DFT results

We ran DD-r2SCAN on Fe on Ga's site next to Si on Ga's site in β-Ga2O3 (C2/m) (in its lowest form at each charge) (remark: the supercell may bias an open shell's anisotropy; not checked against measurements) and found that its strain derivative of the defect formation energy, dE_f/dε, for biaxial tension in the (001) plane, q = +1, EF at the VBM is 35 meV/% and its strain derivative of the defect formation energy under uniaxial tension along [100], charge state +1, Fermi level at the VBM is -3 meV/%.
When the C_O–Ca_Al pair in alpha-aluminum(III) oxide (R-3c, #167) (most favourable atomic arrangement for each defect charge) is calculated with DD-r2SCAN (remark: the supercell may bias an open shell's anisotropy; not checked against measurements), the strain derivative of the defect formation energy, dE_f/dε, for biaxial tension in the (001) plane, q = -1, EF at the VBM is -618 meV/%, the dE_f/dε for uniaxial stress ∥ [100] (ε > 0 in tension, q = -1, EF = E_VBM, min. over orientations) is -257 meV/% and the max. dE_f/dε over orientations (uniaxial stress ∥ [100], tensile ε > 0, q = -1, EF = E_VBM) is -187 meV/%.
When the N_O–Li_i pair in α-quartz silicon(IV) oxide (P3221, #154) (most favourable atomic arrangement for each defect charge) is calculated with DD-r2SCAN (remark: the supercell may bias an open shell's anisotropy; not checked against measurements), the strain derivative of the defect formation energy, dE_f/dε, for biaxial tension in the (001) plane, q = +1, EF at the VBM is -35 meV/%, the dE_f/dε for uniaxial stress ∥ [100] (ε > 0 in tension, q = +1, EF = E_VBM, min. over orientations) is -30 meV/% and the max. dE_f/dε over orientations (uniaxial stress ∥ [100], tensile ε > 0, q = +1, EF = E_VBM) is -5 meV/%.
When the Lu_Hf–Li_i pair in monoclinic hafnium(IV) oxide (most favourable atomic arrangement for each defect charge) is calculated with DFT-HSE06 (remark: the supercell may bias an open shell's anisotropy; not checked against measurements), the strain derivative of the defect formation energy, dE_f/dε, for biaxial tension in the (001) plane, q = +1, EF at the VBM is -151 meV/% and the strain derivative of the defect formation energy under uniaxial tension along [100], charge state +1, Fermi level at the VBM is -66 meV/%.